First-principles data

formula, symmetry, theory, remark, result
L12 TiAl₃, Pm3̄m, SevenNet-l3i5 (machine-learned potential), without LO-TO splitting, highest optical phonon frequency at Γ 308 cm^-1
MgZnGa4O8, R3m, r2SCAN+D3(BJ)-ATM, -, cell volume per atom 10.2 Å3/atom